Calculated properties

formula  case  functional  remark  nuclear quadrupole coupling constant C_Q of ²H [MHz]  EFG asymmetry parameter η
amorphous Ga-Zn-O with Ga:Zn = 5:1  H atom (of a hydroxyl; nearest O at 0.997 and 1.68 Å; its O has Ga at 2.08 Å (which has 6 O), Zn at 2.08 Å (3 O), Ga at 2.18 Å (5 O)) at interstitial H (charge -1; as a hydroxyl; nearest metals Zn at 2.2 Å, Ga at 2.6 Å, Ga at 2.7 Å, Ga at 2.8 Å and Ga at 2.9 Å)  r2SCAN meta-GGA  such values missed their lab check, which had only other elements; a learned potential made the glass; metals trap two of the electrons; includes a lasting rearrangement of the glass  0.200  0.06